Simulation summary

orthorhombic AlInN2 (#26) (+2.4% biaxial strain parallel to (001)) was studied in DFT (LDA), where its volume per atom equals 12.9 Å³ per atom.
TiGaSb (Fdd2) (+1.6% biaxial strain in the (010) plane) was studied in DFT-PBEsol, where its volume per atom equals 18.4 Å³ per atom.
Within MACE-MPA-0 (machine-learned potential), monoclinic Sn8Ag5Au3 (#6) is found to have a volume per atom of 24.0 Å³ per atom.
ilmenite SnMgO3 was studied in DFT-PBEsol, where its volume per atom equals 11.4 Å³ per atom.